Computed values

When a 2D sheet of ordered AgBr$_{0.5}$I$_{0.5}$ (two layers, parallel, I over a hollow) is calculated with r2SCAN+D3(BJ) (remark: doubtful), the EA is 4.68 eV.
We ran N12-SX on a 2D sheet of BSe (boron monoselenide) and found that its EA is 2.43 eV.
When a 2D sheet of Mg$_{2}$Ga$_{2}$S$_{5}$ is calculated with LDA, the EA is 4.38 eV.
We ran rev-vdW-DF2 on a 2D sheet of NbS$_{2}$H (two layers, parallel, S over H) (remark: doubtful) and found that its EA is 4.54 eV.